When an O atom (bonded to 1 In, 1 Ga and 1 Zn; 3.69 Å from the defect) at interstitial H (charge -1; as a hydroxyl; nearest metals Zn at 2.5 Å, Ga at 2.6 Å, In at 2.7 Å, Zn at 2.8 Å and Ga at 3.0 Å) in reduced-density amorphous InGaZnO$_{4}$ (ρ = 5.53 g cm⁻³) is calculated with r²SCAN (remark: such values missed their lab check; a learned potential made the glass; the structure isn't a minimum in HSE06; metals trap two of the electrons, and in HSE06 such forms are almost never as stable as charge +1; includes a lasting rearrangement of the glass), the ¹⁷O C_Q is -3.61 MHz and the quadrupole asymmetry parameter η is 0.74.